interstitial H in amorphous In-Ga oxide (In:Ga = 1:2), charge -1, as a hydroxyl whose O is bonded to In at 2.14 Å, In at 2.24 Å, In at 2.31 Å, with the next O 2.34 Å from H by r2SCAN (remark: a learned potential made the glass; this method's wavenumbers just missed their lab check) -> harmonic vibrational frequency of the O-H stretch 3559 1/cm, O-H bond length 0.971 Å, Bader net charge on hydrogen 0.55 e
interstitial H in amorphous In-Zn-O with an In/Zn atomic ratio of 1/5, q = +1, H attached to an O that binds Zn at 2.01 Å, 2.03 Å and 2.19 Å, with the second-nearest O 1.72 Å from H by r2SCAN (remark: a learned potential made the glass; this method's wavenumbers just missed their lab check) -> harmonic vibrational frequency of the O-H stretch 3294 1/cm, O-H bond length 0.984 Å, Bader net charge on hydrogen 0.60 e
interstitial H in amorphous In-Ga-O with an In/Ga atomic ratio of 1/5, q = +1, H attached to an O that binds In at 2.17 Å, 2.30 Å and 2.40 Å, with the second-nearest O 2.32 Å from H by r2SCAN (remark: a learned potential made the glass; this method's wavenumbers just missed their lab check) -> harmonic vibrational frequency of the O-H stretch 3680 1/cm, O-H bond length 0.969 Å, Bader net charge on hydrogen 0.59 e
interstitial H in amorphous In-Zn oxide (In:Zn = 1:1), charge -1, as a hydroxyl whose O is bonded to In at 2.27 Å, In at 2.31 Å, In at 2.41 Å, with the next O 2.26 Å from H by r2SCAN (remark: a learned potential made the glass; this method's wavenumbers just missed their lab check) -> harmonic vibrational frequency of the O-H stretch 3534 1/cm, O-H bond length 0.979 Å, Bader net charge on hydrogen 0.59 e
interstitial H in amorphous In-Ga-Zn oxide (In:Ga:Zn = 2:1:3), charge +1, as a hydroxyl whose O is bonded to In at 2.12 Å, In at 2.32 Å, In at 2.60 Å, with the next O 2.18 Å from H by r2SCAN (remark: a learned potential made the glass; this method's wavenumbers just missed their lab check) -> harmonic vibrational frequency of the O-H stretch 3631 1/cm, O-H bond length 0.973 Å, Bader net charge on hydrogen 0.58 e
H at an interstitial site in amorphous In-Ga-Zn oxide (In:Ga:Zn = 4:1:1 at. ratio), in charge state +1, bonded as H–O(In)2 with O–In distances 2.07, 2.16 Å, next O 1.66 Å from H by r2SCAN (remark: a learned potential made the glass; this method's wavenumbers just missed their lab check) -> harmonic vibrational frequency of the O-H stretch 3037 1/cm, O-H bond length 0.999 Å, Bader net charge on hydrogen 0.64 e
H interstitial in amorphous InGaZnO₄ (cooling rate 270 K/ps), OH species in charge state -1, O–Ga bond length 1.86 Å, O–In bond length 2.20 Å, nonbonded H···O 2.6 Å to the next O by r2SCAN (remark: a learned potential made the glass; this method's wavenumbers just missed their lab check) -> harmonic vibrational frequency of the O-H stretch 3725 1/cm, O-H bond length 0.967 Å, Bader net charge on hydrogen 0.60 e
H at an interstitial site in amorphous In-Ga-Zn oxide (In:Ga:Zn = 5:1:6 at. ratio), q = +1, H attached to an O that binds Zn at 2.01 Å, 2.08 Å and 2.14 Å, with the second-nearest O 2.11 Å from H by r2SCAN (remark: a learned potential made the glass; this method's wavenumbers just missed their lab check) -> harmonic vibrational frequency of the O-H stretch 3593 1/cm, O-H bond length 0.974 Å, Bader net charge on hydrogen 0.59 e
interstitial H in amorphous In-Ga-Zn oxide (In:Ga:Zn = 1:1:2), charge -1, as a hydroxyl whose O is bonded to Zn at 1.99 Å, Zn at 2.19 Å, In at 2.28 Å, with the next O 2.38 Å from H by r2SCAN (remark: a learned potential made the glass; this method's wavenumbers just missed their lab check) -> harmonic vibrational frequency of the O-H stretch 3692 1/cm, O-H bond length 0.969 Å, Bader net charge on hydrogen 0.58 e
interstitial H in amorphous In-Zn oxide (In:Zn = 1:3), charge -1, as a hydroxyl whose O is bonded to Zn at 1.94 Å, Zn at 2.14 Å, In at 2.45 Å, with the next O 1.99 Å from H by r2SCAN (remark: a learned potential made the glass; this method's wavenumbers just missed their lab check) -> harmonic vibrational frequency of the O-H stretch 3508 1/cm, O-H bond length 0.977 Å, Bader net charge on hydrogen 0.59 e
H at an interstitial site in amorphous In-Ga-Zn oxide (In:Ga:Zn = 1:4:1 at. ratio), OH species in charge state +1, O–Ga bond length 1.85 Å, O–In bond length 2.11 Å, nonbonded H···O 1.55 Å to the next O by r2SCAN (remark: a learned potential made the glass; this method's wavenumbers just missed their lab check) -> harmonic vibrational frequency of the O-H stretch 2662 1/cm, O-H bond length 1.020 Å, Bader net charge on hydrogen 0.63 e
interstitial H in amorphous Ga-Zn-O with an Ga/Zn atomic ratio of 1/1, OH species in charge state +1, O–Ga bond length 1.86 Å, O–Zn bond length 2.02 Å, nonbonded H···O 1.77 Å to the next O by r2SCAN (remark: a learned potential made the glass; this method's wavenumbers just missed their lab check) -> harmonic vibrational frequency of the O-H stretch 3283 1/cm, O-H bond length 0.986 Å, Bader net charge on hydrogen 0.60 e
interstitial H in amorphous In-Zn-O with an In/Zn atomic ratio of 2/1, in charge state -1, bonded as H–O(Zn)(In)2 with O–Zn 2.05 Å and O–In 2.21, 2.26 Å, next O 2.19 Å from H by r2SCAN (remark: a learned potential made the glass; this method's wavenumbers just missed their lab check) -> harmonic vibrational frequency of the O-H stretch 3552 1/cm, O-H bond length 0.975 Å, Bader net charge on hydrogen 0.57 e
interstitial H in amorphous Ga-Zn-O with an Ga/Zn atomic ratio of 1/2, OH species in charge state -1, O–Ga bond length 1.92 Å, O–Zn bond length 1.98 Å, nonbonded H···O 2.31 Å to the next O by r2SCAN (remark: a learned potential made the glass; this method's wavenumbers just missed their lab check) -> harmonic vibrational frequency of the O-H stretch 3678 1/cm, O-H bond length 0.969 Å, Bader net charge on hydrogen 0.58 e
H at an interstitial site in amorphous In-Ga-Zn oxide (In:Ga:Zn = 4:2:3 at. ratio), charge -1, hydroxyl O bonded to Zn at 1.96 and 1.97 Å and In at 2.63 Å, next O at 1.83 Å from H by r2SCAN (remark: a learned potential made the glass; this method's wavenumbers just missed their lab check) -> harmonic vibrational frequency of the O-H stretch 3363 1/cm, O-H bond length 0.982 Å, Bader net charge on hydrogen 0.61 e
interstitial H in amorphous Ga-Zn-O with an Ga/Zn atomic ratio of 2/1, in charge state +1, bonded as H–O(Ga)(Zn)2 with O–Ga 1.90 Å and O–Zn 2.11, 2.14 Å, next O 1.6 Å from H by r2SCAN (remark: a learned potential made the glass; this method's wavenumbers just missed their lab check) -> harmonic vibrational frequency of the O-H stretch 2986 1/cm, O-H bond length 1.001 Å, Bader net charge on hydrogen 0.61 e
interstitial H in amorphous In-Zn-O with an In/Zn atomic ratio of 5/1, q = +1, H attached to an O that binds In at 2.24 Å, 2.27 Å and 2.33 Å, with the second-nearest O 1.65 Å from H by r2SCAN (remark: a learned potential made the glass; this method's wavenumbers just missed their lab check) -> harmonic vibrational frequency of the O-H stretch 2870 1/cm, O-H bond length 1.007 Å, Bader net charge on hydrogen 0.59 e
H at an interstitial site in amorphous In-Ga-Zn oxide (In:Ga:Zn = 10:1:1 at. ratio), in charge state +1, bonded as H–O(In)2 with O–In distances 2.14, 2.20 Å, next O 1.98 Å from H by r2SCAN (remark: a learned potential made the glass; this method's wavenumbers just missed their lab check) -> harmonic vibrational frequency of the O-H stretch 3515 1/cm, O-H bond length 0.977 Å, Bader net charge on hydrogen 0.60 e
H at an interstitial site in amorphous In-Ga-Zn oxide (In:Ga:Zn = 2:3:1 at. ratio), in charge state -1, bonded as H–O(Ga)(In)2 with O–Ga 1.91 Å and O–In 2.29, 2.52 Å, next O 1.75 Å from H by r2SCAN (remark: a learned potential made the glass; this method's wavenumbers just missed their lab check) -> harmonic vibrational frequency of the O-H stretch 3088 1/cm, O-H bond length 0.997 Å, Bader net charge on hydrogen 0.60 e
interstitial H in amorphous In-Ga-Zn oxide (In:Ga:Zn = 3:1:2), charge +1, as a hydroxyl whose O is bonded to Zn at 2.01 Å, Zn at 2.04 Å, Zn at 2.08 Å, with the next O 1.53 Å from H by r2SCAN (remark: a learned potential made the glass; this method's wavenumbers just missed their lab check) -> harmonic vibrational frequency of the O-H stretch 2831 1/cm, O-H bond length 1.007 Å, Bader net charge on hydrogen 0.61 e
interstitial H in amorphous Ga-Zn-O with an Ga/Zn atomic ratio of 1/5, q = -1, H attached to an O that binds Zn at 1.98 Å, 1.98 Å and 2.15 Å, with the second-nearest O 2.93 Å from H by r2SCAN (remark: a learned potential made the glass; this method's wavenumbers just missed their lab check) -> harmonic vibrational frequency of the O-H stretch 3549 1/cm, O-H bond length 0.972 Å, Bader net charge on hydrogen 0.55 e
H at an interstitial site in amorphous In-Ga-Zn oxide (In:Ga:Zn = 3:1:1 at. ratio), q = +1, H attached to an O that binds In at 2.18 Å, 2.21 Å and 2.44 Å, with the second-nearest O 1.65 Å from H by r2SCAN (remark: a learned potential made the glass; this method's wavenumbers just missed their lab check) -> harmonic vibrational frequency of the O-H stretch 3086 1/cm, O-H bond length 0.994 Å, Bader net charge on hydrogen 0.59 e
interstitial H in amorphous In-W-O with an In/W atomic ratio of 14/1, q = +1, H attached to an O that binds In at 2.14 Å, 2.33 Å and 2.33 Å, with the second-nearest O 1.7 Å from H by r2SCAN (remark: a learned potential made the glass; this method's wavenumbers just missed their lab check) -> harmonic vibrational frequency of the O-H stretch 3108 1/cm, O-H bond length 0.994 Å, Bader net charge on hydrogen 0.61 e
H at an interstitial site in amorphous In-Ga-Zn oxide (In:Ga:Zn = 1:1:4 at. ratio), OH species in charge state +1, O–Ga bond length 1.94 Å, O–Zn bond length 2.03 Å, nonbonded H···O 2.75 Å to the next O by r2SCAN (remark: a learned potential made the glass; this method's wavenumbers just missed their lab check) -> harmonic vibrational frequency of the O-H stretch 3696 1/cm, O-H bond length 0.968 Å, Bader net charge on hydrogen 0.57 e
interstitial H in amorphous In-Ga-Zn oxide (In:Ga:Zn = 5:1:3), charge -1, as a hydroxyl whose O is bonded to In at 2.24 Å, In at 2.31 Å, In at 2.33 Å, with the next O 1.91 Å from H by r2SCAN (remark: a learned potential made the glass; this method's wavenumbers just missed their lab check) -> harmonic vibrational frequency of the O-H stretch 3433 1/cm, O-H bond length 0.982 Å, Bader net charge on hydrogen 0.58 e
interstitial H in amorphous Ga-Zn-O with an Ga/Zn atomic ratio of 5/1, in charge state -1, bonded as H–O(Ga)2 with O–Ga distances 1.88, 2.09 Å, next O 2.52 Å from H by r2SCAN (remark: a learned potential made the glass; this method's wavenumbers just missed their lab check) -> harmonic vibrational frequency of the O-H stretch 3157 1/cm, O-H bond length 0.990 Å, Bader net charge on hydrogen 0.53 e
H at an interstitial site in amorphous In-Ga-Zn oxide (In:Ga:Zn = 3:2:1 at. ratio), OH species in charge state +1, O–Ga bond length 1.90 Å, O–Zn bond length 2.00 Å, nonbonded H···O 1.67 Å to the next O by r2SCAN (remark: a learned potential made the glass; this method's wavenumbers just missed their lab check) -> harmonic vibrational frequency of the O-H stretch 3024 1/cm, O-H bond length 1.000 Å, Bader net charge on hydrogen 0.62 e
interstitial H in amorphous In-Zn-O with an In/Zn atomic ratio of 1/2, q = +1, H attached to an O that binds Zn at 1.89 Å, 1.94 Å and 2.05 Å, with the second-nearest O 1.42 Å from H by r2SCAN (remark: a learned potential made the glass; this method's wavenumbers just missed their lab check) -> harmonic vibrational frequency of the O-H stretch 1992 1/cm, O-H bond length 1.060 Å, Bader net charge on hydrogen 0.63 e
interstitial H in amorphous In-Sn-O with an In/Sn atomic ratio of 9/1, in charge state -1, bonded as H–O(In)2 with O–In distances 2.11, 2.16 Å, next O 1.68 Å from H by r2SCAN (remark: a learned potential made the glass; this method's wavenumbers just missed their lab check) -> harmonic vibrational frequency of the O-H stretch 3172 1/cm, O-H bond length 0.990 Å, Bader net charge on hydrogen 0.61 e
H_i in a-In₂O₃, q = -1, H attached to an O that binds In at 2.16 Å, 2.28 Å and 2.40 Å, with the second-nearest O 1.49 Å from H by r2SCAN (remark: a learned potential made the glass; this method's wavenumbers just missed their lab check) -> harmonic vibrational frequency of the O-H stretch 2532 1/cm, O-H bond length 1.028 Å, Bader net charge on hydrogen 0.61 e
H at an interstitial site in amorphous In-Ga-Zn oxide (In:Ga:Zn = 2:2:1 at. ratio), q = -1, H attached to an O that binds In at 2.17 Å, 2.30 Å and 2.52 Å, with the second-nearest O 1.65 Å from H by r2SCAN (remark: a learned potential made the glass; this method's wavenumbers just missed their lab check) -> harmonic vibrational frequency of the O-H stretch 3135 1/cm, O-H bond length 0.992 Å, Bader net charge on hydrogen 0.62 e
interstitial H in amorphous In-Si-O with an In/Si atomic ratio of 5/1, q = -1, H attached to an O that binds In at 2.12 Å, 2.23 Å and 2.25 Å, with the second-nearest O 1.41 Å from H by r2SCAN (remark: a learned potential made the glass; this method's wavenumbers just missed their lab check) -> harmonic vibrational frequency of the O-H stretch 2207 1/cm, O-H bond length 1.045 Å, Bader net charge on hydrogen 0.64 e